crystal, system, method, remark, "interfacial Hf–Ni contact density (Hf in the film, Ni in the electrode) [per nm²]", shortest contact distance between film Hf and electrode Ni atoms [Å], mean separation of film Hf and electrode Ni atoms in contact across the interface [Å]
LaNiO3(001)/Pca2_1-HfO2(001)/LaNiO3(001) heterostructure in short circuit with NiO2 electrode termination at both interfaces, "8 cation planes thick, cubic perovskite LaNiO3 strained to fit the film, abrupt single-domain model, polarization counted from cubic fluorite, at the interface that the polarization points away from", r2SCAN+rVV10, not checked against measurements; the electrode is strained by up to 6.6%; an electrode reconstructed, 15.3, 3.12, 3.35